We ran MACE-MPA-0 (machine-learned potential) on cubic VCo2 [#227] and found that its bulk modulus B_0 is 168 GPa.
When rhombohedral CdGaSbSe [#160] is calculated with GGA-PBEsol, the modulus of rigidity (Hill average) is 23.47 GPa, the Young's modulus (Voigt–Reuss–Hill average) is 61.11 GPa, the C11 is 87.30 GPa, the C12 is 34.20 GPa, the C13 is 30.30 GPa and the C33 is 98.41 GPa.
We ran r²SCAN+D4 on GaSCl [Amm2] (+1.5% biaxial strain in the (001) plane) and found that its CBM effective mass is 0.32 mₑ.
When Hf2S2SeTe [Cm] is calculated with HSE06+D3(BJ) (remark: doubtful: it includes the strain energy of another functional's geometry), the E_f is -1.54 eV atom⁻¹.
When tetragonal Pb2GeO4 [#139] (external pressure of 16 GPa) is calculated with HSE, the calculated minimum direct band gap is 3.063 eV and the hole conductivity effective mass (directional harmonic mean) is 0.551 mₑ.
When rhombohedral PbZn5S4Te2 [#146] is calculated with HSE, the ρ is 5.087 g/cc, the average nearest-neighbor distance ⟨d_NN⟩ is 2.441 angstrom, the length of lattice vector a is 7.203 angstrom, the lattice constant c is 20.00 angstrom and the mean distance between the lead site and the 4 closest atoms is 2.870 angstrom.
We ran r²SCAN on rhombohedral La4Ga3 [#148] and found that its bulk modulus B_0 is 41 GPa.
When Mg3Pt2Al4 [C2/m] (on the lattice of Mg3Pt2Ga4) is calculated with BEEF-vdW, the calculated E_g is 0.00 eV.
We ran GGA-PBEsol on FeSn2 [I4/mcm] and found that its length of lattice vector a is 6.434 angstrom, its lattice constant c is 5.253 angstrom, its ρ is 8.958 g/cc, its average nearest-neighbor distance ⟨d_NN⟩ is 2.705 angstrom, its minimum distance from Sn to its nearest neighbors is 2.744 angstrom and its maximum first-shell Sn–neighbour separation r_max is 3.407 angstrom. Experiment gives it a = 6.533, c = 5.321 Å (CuAl2 type).
When trigonal TiReSTe3 [#156] is calculated with rVV10, the E_f is -0.28 eV atom⁻¹.
We ran LDA+SOC on SrRuO3 [I4/mcm] (at 3 GPa) and found that its DOS near E_F (about ±0.2 eV) is 0.732 states/eV per atom, its maximum site-projected spin moment is 0.805 μB and its maximum absolute m_orb over all atomic sites is 0.015 μB. Experiment gives SrRuO3 (perovskite, Pnma) at ambient pressure an ordered moment of 1.4 μB (for Ru, neutron diffraction).
We ran HSE03 on monoclinic TaPt3Se8 [#12] (uniaxially strained by +0.8% along [001]) and found that its DOS near E_F (about ±0.4 eV) is 0.226 states/eV per atom.
We ran SevenNet-0 (machine-learned potential) on tetragonal MgTi4Co5 [#123] and found that its bulk modulus B_0 is 146 GPa.
When C4Br6 [C2/m] is calculated with HSE06+D3(BJ), the calculated E_g is 4.43 eV.
When HfFeGa2 [Cmcm] is calculated with HSE (remark: doubtful), the E_f is -0.30 eV atom⁻¹.
When tetragonal Ag5In2Sn [#139] is calculated with r²SCAN, the E_f is 0.05 eV atom⁻¹.